Computed values

W2CuLaO8 (10-1) (P-1), O termination above O, from the bulk band edges; HSE; ionization potential 6.38 eV
4H-SiC, point defect Cu_C, site 2a at 0 0 0.19; HSE (remark: further charges may be stable); zero phonon line (hole capture at charge 0) 1.82 eV; relaxation energy (hole capture at charge 0) 0.46 eV; mean phonon energy (hole capture at charge 0) 69 meV; lower bound on the Huang Rhys factor (hole capture at charge 0) 6.7; classical barrier to nonradiative capture (hole capture at charge 0) 0.99 eV; emission peak if radiative (hole capture at charge 0) 1.35 eV
GaCdSbS (R3m), Cd vacancy (Va_Cd) diffusion, ion charge: 2, path: the easiest; HSE06 on a learned potential's paths; migration barrier 0.85 eV
In5Y3 (110) (Cmcm), In termination above Y; r²SCAN; tensile surface stress averaged over directions 1.2 N/m
TlAlI4 (P21/c), (100) surface, ending in 2 I over Tl; r2SCAN+rVV10; calculated gap at face 3.78 eV
elpasolite ScNaCs2F6 (Fm-3m), point defect F_i; r2SCAN with HSE06 band edges; transition level above valence band (+1/0) 1.31 eV; transition level below conduction band (+1/0) 8.14 eV; transition level above valence band (0/-1) 2.98 eV; transition level below conduction band (0/-1) 6.46 eV
Cr2GaRbO8 (11-2) (C2/m), O termination above O and 2 O, from the bulk band edges; r²SCAN; ionization potential 8.07 eV
Ga2CoMn (100) (P4/mmm), 2 Ga termination above MnCo; r²SCAN; work function 3.87 eV
RhSbAs (P21/c), Ge on As's site; r2SCAN with HSE06 band edges; transition level above valence band (0/-1) 0.01 eV; transition level below conduction band (0/-1) 0.58 eV
alpha-quartz SiO2 (P3221), vacancy of O next to a vacancy of O; r²SCAN (remark: v_O–v_O(+4) may not be converged); metastable transition level above valence band (+4/+3) 2.40 eV
CuPt-ordered In2AsP, point defect Tm_In, site 3a at 0 0 0.5, in the growth that favours it most; r2SCAN+rVV10 with HSE06 band edges; formation energy with Fermi level in mid gap 1.65 eV
NaBC4O8 (101) (Cmcm), 2 O termination above 2 O and 2 C; r²SCAN; surface energy 0.14 J/m²
stannite SnBeCu2S4, point defect Al_Be; r2SCAN with HSE06 band edges (remark: further charges may be stable); transition level above valence band (+1/0) 1.13 eV; transition level below conduction band (+1/0) 0.03 eV
Be3ZnTe4 (P-43m), point defect Te_Zn; r2SCAN with HSE06 band edges; transition level above valence band (+2/+1) 0.38 eV; transition level below conduction band (+2/+1) 2.33 eV; transition level above valence band (+1/0) 0.78 eV; transition level below conduction band (+1/0) 1.93 eV; transition level above valence band (0/-1) 1.73 eV; transition level below conduction band (0/-1) 0.99 eV
AlGaAg2Te4 (I-4), point defect Ga_Ag, site 2a at 0 0 0; r2SCAN+rVV10 with HSE06 band edges (remark: further charges may be stable); emission width at 300 K (electron capture at charge +2) 0.28 eV
NiAs-type MgTe (P63/mmc), N on Te's site, in the growth that favours it most; r2SCAN+rVV10 with HSE06 band edges (remark: further charges may be stable); formation energy with Fermi level in mid gap 2.11 eV